First-principles data

With r2SCAN meta-GGA, we obtain for a Ga atom (neighbours O at 1.87, 1.92 and 1.93 Å; H at 1.56 Å; nearest metal Ga at 3.04 Å; 1.56 Å from the defect) at an O vacancy with one H 2.9 Å away (charge -1; as H on metal; the missing O was bonded to 3 Ga; the metals nearest to the vacant site are Ga at 1.6 Å, Ga at 1.6 Å, Ga at 2.1 Å, Ga at 3.4 Å and Ga at 3.4 Å) in amorphous oxide of Ga and Zn in the atomic ratio 5:1 (remark: such values missed their lab check; a learned potential made the glass; metals trap two of the electrons) a quadrupole interaction constant C_Q of the ⁷¹Ga nucleus of -28.6 MHz and an asymmetry parameter η of the electric field gradient tensor of 0.57.